F$_6$NO$_2$Pt (Cmmm), under an applied pressure of 1 GPa; HSE06+D3(BJ) (remark: doubtful); calculated E$_{gap}$: 1.43 eV
GaS$_3$Sb$_3$Se$_3$ (R3), using the In$_3$GaS$_3$Se$_3$ cell parameters; HSE12s; calculated E$_{gap}$: 1.21 eV
As$_3$Cd$_2$KMg$_2$ (R-3m); r2SCAN0; calculated E$_{gap}$: 1.72 eV
Bi$_2$CaO$_6$ (P-31m), (0001) in-plane biaxial strain of -1%; MGGAC; calculated E$_{gap}$: 2.36 eV